Calculations on Sm on Hg's site in Mg2HgCdS4 (I-42m) (in the growth that favours it most) with r2SCAN with HSE06 band edges yield a formation energy E_f of the defect with charge +1 for a Fermi level at the top of the valence band of -0.39 eV, a formation energy E_f of the defect with charge 0 for a Fermi level at the top of the valence band of 2.15 eV and a formation energy E_f of the defect with charge -1 for a Fermi level at the top of the valence band of 4.80 eV.

With DFT (r2SCAN), we obtain for a trigonal CaAlSiH(10-10) slab (No. 156) (outermost layer Ca, subsurface Si, from the bulk band edges) an ionization energy of 2.5 eV.

With hybrid DFT (HSE06), we obtain for a hexagonal tungsten bronze-type AlF₃(010) slab (outermost layer half a layer of Al, subsurface F, from the bulk band edges) a CBM depth below vacuum of 2.6 eV.

Calculations on Cl(Se) in monoclinic Ba₂B₄Se₁₃ (No. 14) (site 4e at 0.46 0.23 0.94) with r2SCAN with HSE06 band edges yield a zero-phonon line for electron capture in charge state 0 of 1.37 eV, a lattice relaxation energy for electron capture by the 0 charge state of 0.81 eV, a mean energy of the phonons coupled to electron capture by a center of charge 0 of 25 meV, a lower limit of the Huang-Rhys parameter for electron capture at q = 0 of 32.9, a classical barrier for electron capture by multiphonon emission at a center of charge 0 of 0.10 eV and an Eem (radiative e⁻ capture, initial charge 0) of 0.56 eV.